Simulation summary

Calculations on an O atom (bonded to 1 In and 3 Zn; 3.35 Å from the defect) at interstitial H (charge +1; as a hydroxyl; nearest metals Zn at 2.6 Å, In at 2.8 Å, Zn at 2.8 Å, In at 2.9 Å and Ga at 3.0 Å) in amorphous indium gallium zinc oxide with an atomic ratio of In:Ga:Zn = 5:1:3 with DFT-r2SCAN (remark: not checked against measurements; a learned potential made the glass; includes a lasting rearrangement of the glass; without the cell's charged background, about 0.2 eV higher per unit of positive charge; with the core hole its sign may differ) yield an O 1s binding energy shift in the initial-state approximation, relative to the O mean in the pristine film of 0.02 eV and an O 1s BE shift (initial state only, same atom, defective minus pristine) of 0.05 eV.

With DFT-r2SCAN, we obtain for an O atom (bonded to 1 In and 3 Zn; 2.74 Å from the defect) at interstitial H (charge +1; as a hydroxyl; nearest metals Zn at 2.5 Å, Zn at 2.6 Å, Zn at 2.6 Å, Zn at 2.9 Å and Zn at 3.0 Å) in amorphous indium gallium zinc oxide with an atomic ratio of In:Ga:Zn = 1:1:2 (remark: not checked against measurements; a learned potential made the glass; includes a lasting rearrangement of the glass; without the cell's charged background, about 0.2 eV higher per unit of positive charge; with the core hole its sign may differ) an O 1s binding energy shift in the initial-state approximation, relative to the O mean in the pristine film of -0.22 eV and an O 1s BE shift (initial state only, same atom, defective minus pristine) of 0.15 eV.

With DFT-r2SCAN, we obtain for an O atom (bonded to 3 In and 1 Ga; 2.95 Å from the defect) at an O vacancy (charge 0; the missing O was bonded to 1 In and 3 Ga; nearest metals Ga at 1.8 Å, Ga at 2.3 Å, Ga at 2.3 Å, In at 2.4 Å and Ga at 3.6 Å) in am-InGaZnO₄ (remark: not checked against measurements; a learned potential made the glass; it may ionize in a larger cell; with the core hole its sign may differ) an O 1s binding energy shift in the initial-state approximation, relative to the O mean in the pristine film of 0.43 eV and an O 1s BE shift (initial state only, same atom, defective minus pristine) of 0.34 eV.

With DFT-r2SCAN, we obtain for an O atom (bonded to 4 In; 2.80 Å from the defect) at interstitial H (charge -1; as H on metal; nearest metals In at 1.8 Å, In at 2.2 Å, In at 2.5 Å, In at 3.0 Å and In at 3.1 Å) in a-In-Ga-O (cation ratio In:Ga = 3:1) (remark: not checked against measurements; a learned potential made the glass; usually not the lowest form at this charge; without the cell's charged background, about 0.2 eV higher per unit of positive charge; with the core hole its sign may differ) an O 1s binding energy shift in the initial-state approximation, relative to the O mean in the pristine film of -0.08 eV and an O 1s BE shift (initial state only, same atom, defective minus pristine) of -0.20 eV.

Calculations on an O atom (bonded to 3 In; 2.01 Å from the defect) at interstitial H (charge -1; as a hydroxyl; nearest metals In at 2.6 Å, In at 2.7 Å, In at 3.0 Å, In at 3.0 Å and In at 3.1 Å) in amorphous indium gallium zinc oxide with an atomic ratio of In:Ga:Zn = 3:1:2 with DFT-r2SCAN (remark: not checked against measurements; a learned potential made the glass; the structure isn't a minimum in HSE06; it may ionize in a larger cell; metals trap two of the electrons, and in HSE06 such forms are almost never as stable as charge +1; includes a lasting rearrangement of the glass; without the cell's charged background, about 0.2 eV higher per unit of positive charge; with the core hole its sign may differ) yield an O 1s binding energy shift in the initial-state approximation, relative to the O mean in the pristine film of -0.40 eV and an O 1s BE shift (initial state only, same atom, defective minus pristine) of 0.01 eV.

With DFT-r2SCAN, we obtain for an O atom (bonded to 3 Ga; 2.75 Å from the defect) at interstitial H (charge -1; as H on metal; nearest metals Ga at 1.6 Å, Ga at 2.6 Å, Ga at 3.1 Å, Ga at 3.2 Å and Ga at 3.3 Å) in amorphous In-Ga oxide (In:Ga = 1:5) (remark: not checked against measurements; a learned potential made the glass; usually not the lowest form at this charge; without the cell's charged background, about 0.2 eV higher per unit of positive charge; with the core hole its sign may differ) an O 1s binding energy shift in the initial-state approximation, relative to the O mean in the pristine film of 0.25 eV and an O 1s BE shift (initial state only, same atom, defective minus pristine) of -0.50 eV.

With DFT-r2SCAN, we obtain for an O atom (bonded to 4 In; 3.62 Å from the defect) at an O vacancy (charge +2; the missing O was bonded to 2 In and 2 Zn; nearest metals Zn at 1.8 Å, In at 2.3 Å, Zn at 2.9 Å, In at 2.9 Å and Zn at 3.2 Å) in amorphous indium gallium zinc oxide with an atomic ratio of In:Ga:Zn = 2:1:2 (remark: not checked against measurements; a learned potential made the glass; without the cell's charged background, about 0.2 eV higher per unit of positive charge; with the core hole its sign may differ) an O 1s binding energy shift in the initial-state approximation, relative to the O mean in the pristine film of 0.28 eV and an O 1s BE shift (initial state only, same atom, defective minus pristine) of -0.08 eV.

With DFT-r2SCAN, we obtain for an O atom (bonded to 3 Ga; 2.65 Å from the defect) (the highest in shift of 3 such) at an O vacancy holding two H (charge +2; as one H on metal and a hydroxyl; the missing O was bonded to 3 Ga; nearest metals Ga at 1.8 Å, Ga at 1.9 Å, Ga at 2.4 Å, Ga at 3.1 Å and Ga at 3.5 Å) in amorphous Ga2O3 (remark: not checked against measurements; a learned potential made the glass; without the cell's charged background, about 0.2 eV higher per unit of positive charge; with the core hole its sign may differ) an O 1s binding energy shift in the initial-state approximation, relative to the O mean in the pristine film of 0.80 eV and an O 1s BE shift (initial state only, same atom, defective minus pristine) of 0.45 eV.